Computed values

At the rVV10 level, a neutral Se vacancy (V_Se) (next to 1 Hf and 2 Zr) in ordered Hf0.75Zr0.25S1.5Se0.5 (No. 6) (24-site supercell) (remark: doubtful: the moment doesn't fit the electron count, so bands are partly filled on this k-mesh) shows a net magnetic moment of the simulation cell (spin only) of 1.708 μ_B and a maximum atom-resolved spin moment of 0.267 μ_B. According to r2SCAN meta-GGA, Ag substituting for Rh in Hf3FeRh2 (P4/mmm) (1 in 8) (remark: doubtful) has a net magnetic moment of the simulation cell (spin only) of 3.621 μ_B. At the rVV10 level, a neutral S-on-Sb antisite in SbSBr (Pnma) (24-atom cell) shows a net magnetic moment of the simulation cell (spin only) of 1 μ_B and a maximum atom-resolved spin moment of 0.248 μ_B. At the N12-SX level, substitutional Cr on the Zn site (Cr_Zn) in NTi2Zn (No. 194) (1-in-8 replacement) shows a net magnetic moment of the simulation cell (spin only) of 2.205 μ_B and a maximum atom-resolved spin moment of 3.188 μ_B. At the DFT-LDA level, a neutral Be vacancy (V_Be) (site 2 of 2) in Be2Te3Zn (No. 9) (36-site supercell) (remark: doubtful) shows a net magnetic moment of the simulation cell (spin only) of 0.422 μ_B and a maximum atom-resolved spin moment of 0.045 μ_B. At the r2SCAN+rVV10 level, a neutral Br interstitial (Br_i) in Br2Se2Zr (No. 2) (30-site supercell) shows a net magnetic moment of the simulation cell (spin only) of 1 μ_B and a maximum atom-resolved spin moment of 0.242 μ_B. According to rVV10, Bi2CN17 (No. 1) (near configuration) (remark: doubtful: the cell isn't fully relaxed) has a net magnetic moment of the simulation cell (spin only) of 2 μ_B, a maximum atom-resolved spin moment of 0.437 μ_B and a pair binding energy (negative = bound) of -1.609 eV. According to r2SCAN meta-GGA, Co substituting for Nb in LiNbO2 (P63/mmc) (1 in 8) has a net magnetic moment of the simulation cell (spin only) of 4 μ_B and a maximum atom-resolved spin moment of 2.457 μ_B.